{"formula": "Cr3Si-type SnMo3", "case": "Zr substituting for Mo (Zr_Mo), 1 in every 24 substituted", "xc": "HSE06", "density of states within about 0.4 eV of the Fermi level [states/eV per atom]": 0.445}
{"formula": "trigonal Zn2BeMgTe4", "sg": "#156", "case": "(11-20) face, 10.6 Å thick", "xc": "PBEsol", "theoretical smallest direct gap [eV]": 2.162}
{"formula": "Y3CuGeS7", "sg": "P63", "case": "As substituting for S (site 3 of 3), 1 in 14", "xc": "HSE06", "lattice constant a [Å]": 9.836, "lattice constant c [Å]": 5.846, "mean distance from the doped site to its nearest neighbour [Å]": 2.331, "change in volume per atom [%]": 1.234}
{"formula": "Y2Pd4Sn", "sg": "R-3m", "case": "(10-11) surface, 7.7 Å film", "xc": "WC", "work function [eV]": 3.0}